Simulation summary

- oxygen vacancy in amorphous In–Ga–O (In:Ga = 1:1), 180-atom supercell, sample 1: HSE06 hybrid DFT (remark: a learned potential made the glass; not checked against measurements) percolation barrier for migration, referenced to the deepest site, charge +2 1.53 eV
- Si(100)-(2×1) with one NH2 and one H coadsorbed on each dimer in a non-alternating arrangement along the row, Mo atom (bonded to 2 O and 2 Cl, and to 2 N of the surface) of intact adsorbed MoO2Cl2, at a coverage of 0.85/nm²: r2SCAN+rVV10 (remark: at best metastable, as a reacted form is lower) height z (z = 0 at the top heavy atom of the adsorbate-free surface) 1.4 Å